Computed values

r2SCAN, for the best-conducting or the mean polarisation gives iron distannide (FeSn2) (space group No. 180) (wavelength: 555, thickness: 200) (remark: above a zero of ε1 at 2.32 eV that is too damped to count) an energy of the lowest plasmon for the best-conducting or the mean polarisation of 14.99 eV.
PBEsol, for the best-conducting or the mean polarisation predicts that Cu2LiGe (space group No. 225) (wavelength: 633, thickness: 10) has an energy of the lowest plasmon for the best-conducting or the mean polarisation of 1.98 eV.
r2SCAN, for the best-conducting or the mean polarisation predicts that Y12Co6Cu (space group Im-3) (remark: above a zero of ε1 at 1.78 eV that is too damped to count) has an energy of the lowest plasmon for the best-conducting or the mean polarisation of 12.98 eV.
PBEsol, for the best-conducting or the mean polarisation predicts that Au2La3N (space group No. 63) (wavelength: 633, thickness: 10) (remark: above a zero of ε1 at 2.43 eV that is too damped to count) has an energy of the lowest plasmon for the best-conducting or the mean polarisation of 11.05 eV.
r2SCAN, for the best-conducting or the mean polarisation predicts that ZnMg4Ca (space group No. 51) has an energy of the lowest plasmon for the best-conducting or the mean polarisation of 10.60 eV.